Q: What does r2SCAN+SOC give for Ti₂C in Fd-3m, no. 227?
A: The formation energy per atom is -0.80 eV per atom.

Task: estimate the MS0 result for BaNi2Ge2O7 in I4/mmm (remark: not the ground state; doubtful: it includes the strain energy of another functional's geometry).
Answer: formation energy per atom -1.79 eV per atom